{"formula": "tetragonal ordered Mg0.5Zn0.5O", "sg": "P4/mmm, no. 123", "xc": "PBE", "lattice constant a [Å]": 3.040, "lattice constant c [Å]": 4.290}